- RuGe (P63/mmc), initially NiAs-type: PET-OMat-S (machine-learned potential) E_form -0.1 eV per atom
- TaOTe (Cmmm): MACE-MPA-0 (machine-learned potential) E_form -1.3 eV per atom